Simulation summary

We ran r2SCAN meta-GGA on Sr3TaO5 (P63/m, No. 176) and found that its heat of formation is -3.06 eV atom⁻¹. We ran r2SCAN+U on MgVO2 (Pmmn, No. 59) and found that its bulk modulus B0 is 176 GPa. We ran r2SCAN meta-GGA on Re4MnAlB2 (P-6m2, No. 187) and found that its V/N is 12.6 A^3/atom. When ordered Sc0.2In0.8N (Pnnm, No. 58) is calculated with r2SCAN meta-GGA, the crystallographic density Dx is 6.17 g cm⁻³, the signed distance to the hull of all other phases (positive above) is 73 meV atom⁻¹ and the cohesion energy is 4.20 eV atom⁻¹. When Ru2CuSi (Fm-3m, No. 225) is calculated with r2SCAN meta-GGA, the magnetic moment is 0.00 μB per atom. When MgCo3Zn2 (P3m1, No. 156) is calculated with r2SCAN meta-GGA (remark: the magnetic order is undecided), the magnetic moment is 0.91 μB per atom. When BaPbLa2Ni2Ru2O12 (R3, No. 146) is calculated with r2SCAN meta-GGA, the heat of formation is -2.07 eV atom⁻¹. We ran HSE06 hybrid DFT on ZnFe2S4 (Ama2) and found that its heat of formation is -0.64 eV atom⁻¹.